| compound | symmetry | functional | proportion of lattice thermal conductivity due to interband phonon tunnelling at 300 K (Boltzmann transport, HSE06) [%] | ratio of maximum to minimum directional lattice thermal conductivity at 300 K from the Boltzmann transport equation with HSE06 | lattice contribution to the thermal conductivity at 300 K, minimized over direction (Boltzmann equation, HSE06 hybrid functional) [W m⁻¹ K⁻¹] | mean relative phonon linewidth at 300 K (BTE, HSE06) [%] | average lattice thermal conductivity at 300 K (HSE06) [W m⁻¹ K⁻¹] |
|---|---|---|---|---|---|---|---|
| CaSeO4 | I41/a | Boltzmann equation in the hybrid HSE06 | 9.26 | 1.46 | 2.50 | 1.91 | 3.26 |
| β-PrZnPO | R-3m | Boltzmann equation in the hybrid HSE06 | 1.48 | 1.75 | 6.24 | 1.97 | 9.38 |